Computed values

With DFT-LDA, we obtain for triclinic Cl2I4SnZr (space group P-1) (remark: doubtful: it includes the strain energy of another functional's geometry) a formation energy per atom of -1.3 eV per atom.

Calculations on tetragonal Ir2LaZr2 (space group I4/mmm) with PET-MAD-S 1.6 (machine-learned potential) yield a formation energy per atom of -0.8 eV per atom.

Calculations on orthorhombic Nb5Ni (space group Cmmm) (under 20 GPa) with PET-MAD-S 1.6 (machine-learned potential) (remark: without LO-TO splitting) yield an ω_max(Γ) of 285 cm⁻¹.

With r2SCAN+SOC, we obtain for monoclinic HfNZr2 (space group C2) a volume of 18 Å³ per atom.

Calculations on monoclinic GeNb2O8Sr (space group C2/m) with HSE06 hybrid DFT yield a volume of 15 Å³ per atom.

With DFT-LDA, we obtain for hexagonal Be2Ru (space group P63/mmc) a DOS near E_F (about ±0.4 eV) of 0.603 states/eV per atom.

With DFT (PBEsol), we obtain for ZrTi2Ni3Si3 (space group P3m1) (+3% biaxial strain in the (0001) plane) a volume of 15 Å³ per atom.

Calculations on cubic CoLa3Sn (space group Pm-3m) (ε_biax = -0.8% in the (111) plane) with SevenNet-l3i5 (machine-learned potential) yield an energy relative to the unstrained structure of 0.707 meV per atom and a direction-averaged in-plane stress σ_ip (positive for tension) of -0.458 GPa.

Calculations on orthorhombic AuPtRuV (space group Pmmm) with MACE-MPA-0 (machine-learned potential) yield a min. optical phonon freq. at Γ (imag. as negative) of 57.51 cm⁻¹.

With r2SCAN+D3(BJ), we obtain for triclinic Hg3I2Sb2 (space group P-1) (remark: without LO-TO splitting) an ω_max(Γ) of 180 cm⁻¹.

With OFR2, we obtain for tetragonal Cl4Cu2Zn (space group P-42m) a formation energy per atom of -0.8 eV per atom.

Calculations on Cd3SnSe4 (space group I-42m) (-1% uniaxial strain along [100]) with r2SCAN meta-GGA yield an energy relative to the unstrained structure of 0.151 meV per atom and a σ_uniaxial (tensile > 0) of -0.153 GPa.

With evGW@r2SCAN, we obtain for rhombohedral BGa3P4 (space group R3m) a calculated lowest direct bandgap of 1.786 eV.

Calculations on tetragonal BiI2O2Sc (space group P4mm) (cell parameters taken from YBiO2I2) with SevenNet-l3i5+D3(BJ) (machine-learned potential) (remark: without LO-TO splitting) yield an ω_max(Γ) of 469 cm⁻¹.

With HSE03, we obtain for TiRh3 (space group Pm-3m) (+3% uniaxial strain along [111]) a calculated band-gap energy of 0.0 eV. In the lab, unstrained TiRh3 (Pm-3m) shows a band gap of 0 eV (a metal, no gap).

With r2SCAN meta-GGA, we obtain for cubic MoW (space group Fd-3m) a volume of 16 Å³ per atom.